Calculated properties

When InBa$_{2}$NaS$_{4}$ (Ama2, #40) is calculated with r²SCAN+rVV10, the calculated VBM–CBM gap is 2.98 eV.
We ran HSE on RbSnBr3 (R3c) and found that its calculated VBM–CBM gap is 2.73 eV.
We ran HSE on RbAgZn2Se3 (P42/mmc) and found that its calculated VBM–CBM gap is 0.90 eV.
When Sb2O3 (P42/m) is calculated with GGA-PBE, the calculated VBM–CBM gap is 1.50 eV. In the lab, Sb2O3 (phase not stated) shows a band gap of 4.2 eV.